Computed values

* BaRh2Ge2 (space group I4/mmm, No. 139): DFT-r2SCAN theoretical band gap 0.0 eV
* ferroelectric LiNbO3 (space group R3c), Re substituting for Nb, 1 in 8: DSH (remark: doubtful) theoretical maximum bandgap in the neighbourhood of the Fermi energy 2.236 eV; vs experiment: undoped LiNbO3 (trigonal, R3c): band gap = 4.2 eV (single crystal)
* NaTi5Se8 (space group C2/m, No. 12), neutral Se_i, supercell size: 28 atoms, reference: pure elements: DFT-r2SCAN energy of formation 1.1 eV
* SnSiGe2 (space group P-3m1, No. 164), (10-10)-oriented surface, 14.3 Å film with H-terminated surfaces: DFT-PBEsol ionization potential 4.3 eV
* Ti3CuZn2 (space group P4/mmm, No. 123), (110)-oriented surface, film thickness 3.9 Å: PET-OMat-S (machine-learned potential) specific surface energy 1.6 J m⁻²
* chalcopyrite CuInSe2 (space group I-42d), Ca substituting for In, 1 in 8: PET-OMAD-S (machine-learned potential) substitution energy -1.8 eV
* CaTiF6 (space group Fm-3m), (001) surface, 4.1 Å film: HISS E_vac − E_CBM 3.6 eV
* MgPdCuO4 (space group Imma, No. 74), neutral Va_Cu, supercell of 28 atoms: r2SCAN+D3(BJ)-ATM (remark: doubtful: the moment doesn't fit the electron count, so bands are partly filled on this k-mesh) total spin moment per cell 1.5 μ_B, maximum site-projected spin moment 0.748 μ_B